Calculations on Rb$_3$TlIn$_2$O$_6$ (space group C2/m) with r²SCAN yield an In 5s orbital occupancy per atom of 0.6, a DOS-weighted average of E − E$_{VBM}$ over occupied In 5s states of -3.99 eV, an In 5p orbital occupancy per atom of 0.8, a DOS-weighted average of E − E$_{VBM}$ over occupied In 5p states of -2.27 eV, an O 2p orbital occupancy per atom of 5.0 and a DOS-weighted average of E − E$_{VBM}$ over occupied O 2p states of -1.39 eV. Calculations on C20H14O4 (space group P-1) with r²SCAN+rVV10 yield a formation energy from the elements of -0.19 eV/atom. With r²SCAN, we obtain for Ho3InS6 (space group Pnnm) an atomic volume of 21.0 Å³/atom. With r²SCAN, we obtain for Fe3AuN (space group Pm-3m) a Fe-3d N(E$_F$) per eV per Fe atom of 0.69, an Au-5d N(E$_F$) per eV per Au atom of 0.065 and a N-2p N(E$_F$) per eV per N atom of 0.074. Calculations on Zr$_5$CuAl$_2$ (space group Pbam) with r²SCAN yield a formation energy from the elements of -0.27 eV/atom. Calculations on Na$_6$AlF$_{12}$ (space group R$\bar{3}$) with r²SCAN yield an EFG tensor eigenvalue V$_{zz}$ for Na of 0.81 ×10²¹ V/m², a Na-site field-gradient asymmetry parameter of 0.25, a Na quadrupolar coupling constant C$_Q$ (absolute value) of 2.04 MHz, a highest Na NQR frequency of 1.03 MHz, an EFG tensor eigenvalue V$_{zz}$ for Al of 0.50 ×10²¹ V/m² and an Al-site field-gradient asymmetry parameter of 0.00. With r²SCAN, we obtain for Sc$_2$PtSi$_3$ (space group Fmmm) a ρλ product along the least favorable axis of 25.6 ×10⁻¹⁶ Ω m². Calculations on Ce$_2$OSe$_2$ (space group Ibam) with r²SCAN yield a net spin moment of 0.40 Bohr magnetons per atom. Calculations on Ca$_3$TaNb$_3$N$_8$ (space group R$\bar{3}$m) with r²SCAN yield a ratio of absorption cross-section to particle volume for a small sphere suspended in water at wavelengths of 400 to 700 nm of 7.1 μm²/μm³ and a ratio of absorption cross-section to particle volume for a small sphere suspended in water at wavelengths of 700 to 1350 nm of 14 μm²/μm³. With HSE, we obtain for Gd(SH)2Cl (space group P21/m) a calculated smallest direct gap of 3.34 eV. With r²SCAN, we obtain for Sc$_6$Ga$_2$Al (space group P$\bar{6}$2m) a shortest Sc–Al bond length of 2.85 Å and a shortest Sc–Ga bond length of 2.86 Å. With r²SCAN + SOC, we obtain for C$_6$H$_8$CaN$_2$O$_8$S$_2$ (space group P$\bar{1}$) a SOC-induced valence-band spin splitting of 0.00 meV, a valence-band spin-splitting strength α$_v$ of 0.00 eV Å, a SOC-induced conduction-band spin splitting of 0.00 meV and a spin-splitting parameter α of the conduction band of 0.00 eV Å.